| compound | space group | system | theory | remark | result |
|---|---|---|---|---|---|
| hafnium iron germanide HfFe$_{2}$Ge | Fm$\bar{3}$m | neutral Fe vacancy defect (Vac$_\text{Fe}$), 32-atom simulation cell, with respect to the elemental phases | DFT-r2SCAN | doubtful | formation energy 0.37 eV |
| silver tin selenide Ag$_{2}$Sn$_{3}$Se$_{8}$ | C2/m | (110)-oriented surface, 13.0 Å thick film | HISS | doubtful: it includes the strain energy of another functional's geometry | specific surface energy -0.28 J m⁻² |
| titanium(IV) selenide (TiSe$_{2}$) | - | substitutional As impurity at the Se site (As$_\text{Se}$) in a sheet, 1/24 substitution | PET-OMat-S (machine-learned potential) | - | substitution energy 1.50 eV |
| Al4GaInSb6 | Pm | neutral missing Ga atom (VGa), 48-atom cell | DFT-HSE06 | - | calculated maximum gap around the Fermi energy 0.793 eV; total magnetic moment per cell 1 μ_B; largest on-site spin moment 0.179 μ_B |
| TaNbVC2 | R3m | - | DFT-r2SCAN | - | DOS within ~0.4 eV of E$_{F}$ 0.460 states/eV per atom |
| yttrium scandium indium nitride YScInN$_{3}$ | Pmmn | (010)-oriented surface, 9.4 Å thick film | DFT-HSE06 | - | calculated minimum vertical band gap 2.519 eV |
| CoNiCu2 | P-6m2 | - | SevenNet-l3i5 (machine-learned potential) | - | bulk modulus B$_{0}$ 188 GPa |
| Zr2Ru3PdSi3 | Amm2 | neutral Si vacancy (next to 1 Pd, 6 Ru and 2 Zr), 36-atom cell, from the pure elements | DFT-r2SCAN | - | formation energy 2.35 eV |
| PdBaSeS | P2$_{1}$/m | - | DFT-PBEsol | - | speed of sound (shear waves, polycrystal) 1.688 km s⁻¹; elastic Debye temperature θ$_{D}$ 190.3 K |
| ScSiTe$_{3}$ | P$\bar{3}$1m | - | PET-OMat-S+D3(BJ) (machine-learned potential) | - | elastic stiffness coefficient c$_{44}$ 15.77 GPa; ν$_{VRH}$ 0.220 |
| BiLuYSbO$_{8}$ | C2 | - | DFT-PBEsol | - | polycrystalline longitudinal sound velocity 5.431 km s⁻¹; speed of sound (shear waves, polycrystal) 2.880 km s⁻¹; elastic Debye temperature θ$_{D}$ 413.1 K |
| molybdenum tungsten osmium telluride MoW$_{3}$Os$_{2}$Te$_{8}$ | P1 | - | PET-OMAD-S (machine-learned potential) | - | E$_{form}$ -0.05 eV atom⁻¹ |
| vanadium hafnium niobium carbide VHfNbC$_{3}$ | P3m1 | - | DFT-PBEsol | - | average volume per atom 10.6 A^3/atom |
| SnGe5SSe5 | Pm | neutral Se vacancy (site 5 of 5), 24-atom cell, from the pure elements | DFT-PBEsol | - | formation energy 2.42 eV |
| Mg4IrNiIn2 | P-6m2 | Cd substituting for Mg (next to 3 In, 3 Ir, 4 Mg and 1 Ni), 1 in 16 | DFT-PBEsol | - | substitution energy 0.21 eV |
| Ni-Au-Zn compound NiAu$_{2}$Zn | P4mm | (110)-oriented surface, 4.0 Å thick film | r²SCAN+rVV10 | - | E$_{vac}$ − E$_{F}$ 4.94 eV |
| Sn2ZnO3 | Pmmn | neutral O vacancy (next to 3 Sn and 1 Zn), 24-atom cell, from the pure elements | DFT (LDA) | doubtful: it includes the strain energy of another functional's geometry | formation energy 4.14 eV |
| Pd-Zn-Al compound Pd$_{2}$Zn$_{3}$Al$_{2}$ | C2/m | (001)-oriented surface, 12.6 Å thick film | vdW-DF-cx | - | E$_{vac}$ − E$_{F}$ 4.24 eV |
| La-Co-Rh-Pt compound LaCoRhPt$_{3}$ | Imma | - | DFT-HSE06 | not the ground state | DOS within ~0.4 eV of E$_{F}$ 0.407 states/eV per atom; spin polarisation in the vicinity of the Fermi level -3.48 %; largest on-site spin moment 2.504 μ_B; E$_{mix}$ (ref. LaRh$_{2}$Pt$_{3}$ and LaCo$_{2}$Pt$_{3}$, both Cmmm) -19.48 meV atom⁻¹ |
| Sc-Ni-Zn compound Sc$_{3}$NiZn$_{2}$ | C2/m | substitutional Pt impurity at the Ni site (Pt$_\text{Ni}$), 1/4 substitution | DFT-r2SCAN | - | substitution energy -1.91 eV |
| caesium manganese bromide (CsMnBr$_{3}$) | P6$_{3}$/mmc | (10$\bar{1}$0)-oriented surface, 13.1 Å thick film | HISS | not the ground state | largest on-site spin moment 4.685 μ_B |
| In$_{5}$P$_{2}$AsSb$_{2}$ | Cm | neutral interstitial H (H$_\text{i}$), 30-atom simulation cell, with respect to the elemental phases | r²SCAN+SOC | doubtful: it includes the strain energy of another functional's geometry | formation energy 1.40 eV |
| Ta-Nb-In compound TaNbIn | I4mm | substitutional Pb impurity at the In site (Pb$_\text{In}$), 1/9 substitution | DFT-PBEsol | - | substitution energy 0.34 eV |
| CuTiGeSi(100) surface | P4/nmm | 3.6 Å thick film | r²SCAN+rVV10 | - | DOS within ~0.2 eV of E$_{F}$ 0.435 states/eV per atom |